DFT results

| crystal | symmetry | theory | result |
|---|---|---|---|
| AcH₂F | P6₃/mmc | r2SCAN | smallest hydrogen–hydrogen separation d_min 2.41 angstrom; shortest Ac–F distance 2.47 angstrom |
| Ni8RuRh2 | C2/m | r2SCAN | smallest nickel–nickel separation d_min 2.46 angstrom; shortest Ni–Rh distance 2.52 angstrom; shortest Ni–Ru distance 2.53 angstrom |
| Ca₃B₆O₁₁(OH)₂ | P-1 | r2SCAN | shortest H–O distance 0.97 angstrom; shortest B–O distance 1.34 angstrom; shortest Ca–O distance 2.28 angstrom |
| NbZnAl₂ | I-4m2 | r2SCAN | shortest Nb–Al distance 2.66 angstrom; shortest Zn–Al distance 2.66 angstrom |
| Ca₃Co₂Ga₃ | C2/m | r2SCAN | smallest cobalt–cobalt separation d_min 2.30 angstrom; shortest Co–Ga distance 2.40 angstrom; shortest Ca–Co distance 2.70 angstrom; shortest Ca–Ga distance 3.07 angstrom |
| Cs₃Ce₃SnS₈ | R-3m | r2SCAN+rVV10 | shortest Sn–S distance 2.69 angstrom; shortest Ce–S distance 2.82 angstrom; shortest Cs–S distance 3.49 angstrom |
| Ca2CePaP4 | P2/m | r2SCAN | shortest Pa–P distance 2.76 angstrom; shortest Ce–P distance 2.90 angstrom; shortest Ca–P distance 2.92 angstrom |
| Ra2LaCu2CoO7 | Pmmm | r2SCAN+U | shortest Co–O distance 1.79 angstrom; shortest Cu–O distance 1.98 angstrom; shortest La–O distance 2.52 angstrom; shortest Ra–O distance 2.83 angstrom |